rocksalt VC in #225, +1.6% biaxial strain in (001), no Poisson relaxation / PET-MAD-S 1.6 (machine-learned potential) / energy relative to the unstrained cell 8.538 meV/atom / mean in-plane stress, positive in tension 9.201 GPa
rocksalt CdTe, +1% biaxial strain in (001), no Poisson relaxation / SevenNet-l3i5 (machine-learned potential) / energy relative to the unstrained cell 1.926 meV/atom / mean in-plane stress, positive in tension 1.037 GPa
tetragonal AgCuGa2Se4 in #82, (001) biaxial strain, ε = +2% / SevenNet-l3i5 (machine-learned potential) / energy relative to the unstrained cell 3.193 meV/atom / mean in-plane stress, positive in tension 1.050 GPa
rhombohedral VTaC2 in #166, (0001) biaxial strain, ε = +1% / PET-MAD-S 1.6 (machine-learned potential) / energy relative to the unstrained cell 2.571 meV/atom / mean in-plane stress, positive in tension 4.110 GPa
monoclinic Pt2AuAg in #10, +1.5% biaxial strain in (001), no Poisson relaxation / EAM (force field) / energy relative to the unstrained cell 9.772 meV/atom / mean in-plane stress, positive in tension 6.309 GPa
Sc2InAlN4 in P2/m, -2% biaxial strain in the (010) plane / GGA-PBE / energy relative to the unstrained cell 13.19 meV/atom / mean in-plane stress, positive in tension -9.453 GPa
K2NiF4-type Sr2SnO4 in #139, (100) biaxial strain, ε = -1% / rigid-ion Morse (force field) / energy relative to the unstrained cell 2.300 meV/atom / mean in-plane stress, positive in tension -2.505 GPa
GeSnS2Se2, 2D slab, uniaxial Δa/a0 = -2.4%, with a the shortest lattice vector / PET-OMAD-S (machine-learned potential) / energy relative to the unstrained cell 4.314 meV/atom / uniaxial stress, positive in tension -1.565 N/m
trigonal SiGe in #156, ε_[0001] = +1.5%, uniaxial / Tersoff (force field) / energy relative to the unstrained cell 2.423 meV/atom / uniaxial stress, positive in tension 2.408 GPa
trigonal CoAg2Cu5 in #156, ε_[1-100] = -2.25%, uniaxial / EAM (force field) / energy relative to the unstrained cell 1.342 meV/atom / uniaxial stress, positive in tension -1.323 GPa
rhombohedral GaBAsP in #160, +1.5% [1-100] uniaxial strain, lateral dimensions fixed / r2SCAN+rVV10 / energy relative to the unstrained cell 2.394 meV/atom / uniaxial stress, positive in tension 3.051 GPa
orthorhombic MnFeNi2 in #47, (001) biaxial strain, ε = +2% / MEAM (force field) / energy relative to the unstrained cell 8.433 meV/atom / mean in-plane stress, positive in tension 5.700 GPa
beta-cristobalite SiO2 in #227, +2% biaxial strain in (110), no Poisson relaxation / GGA-PBE / energy relative to the unstrained cell 13.33 meV/atom / mean in-plane stress, positive in tension 6.247 GPa
cubic Mg4Ag3Au in #229, (001) biaxial strain, ε = -0.75% / MACE-MPA-0 (machine-learned potential) / energy relative to the unstrained cell 0.302 meV/atom / mean in-plane stress, positive in tension -0.349 GPa
LiTaO3 in C2/c, -2% biaxial strain in the (100) plane / MACE-MPA-0 (machine-learned potential) / energy relative to the unstrained cell 4.053 meV/atom / mean in-plane stress, positive in tension -2.700 GPa
tetragonal GeScSbSe4 in #119, ε_[001] = +1.2%, uniaxial / PET-OMat-S (machine-learned potential) / energy relative to the unstrained cell 1.221 meV/atom / uniaxial stress, positive in tension 1.274 GPa
wurtzite GaP, (0001) biaxial strain, ε = +0.75% / PBE+D3 / energy relative to the unstrained cell 1.397 meV/atom / mean in-plane stress, positive in tension 1.409 GPa
rhombohedral Sc4InN5 in #166, (0001) biaxial strain, ε = -1.6% / GGA-PBEsol / energy relative to the unstrained cell 9.021 meV/atom / mean in-plane stress, positive in tension -8.040 GPa
orthorhombic KLaTi2O6 in #38, +1.2% [001]/[100] shear strain / GGA-PBE / energy relative to the unstrained cell 0.460 meV/atom / shear stress 1.029 GPa
CdZnSeTe in P3m1, +1% biaxial strain in the (0001) plane / PET-OMat-S (machine-learned potential) / energy relative to the unstrained cell 1.344 meV/atom / mean in-plane stress, positive in tension 0.717 GPa
HfCoGa in P-62m, -4.5% biaxial strain in the (10-10) plane / SevenNet-l3i5 (machine-learned potential) / energy relative to the unstrained cell 27.21 meV/atom / mean in-plane stress, positive in tension -7.234 GPa
Mo2ReS5Se, sheet, +2% uniaxial strain along a shortest lattice vector / PET-MAD-S 1.6 (machine-learned potential) / energy relative to the unstrained cell 4.050 meV/atom / uniaxial stress, positive in tension 2.068 N/m
tetragonal Na2MgZnAs2 in #115, (001) biaxial strain, ε = -1% / PET-MAD-S 1.6 (machine-learned potential) / energy relative to the unstrained cell 1.217 meV/atom / mean in-plane stress, positive in tension -0.940 GPa
Ti3AlC2 MAX phase, (0001) biaxial strain, ε = -2% / r²SCAN / energy relative to the unstrained cell 14.18 meV/atom / mean in-plane stress, positive in tension -9.145 GPa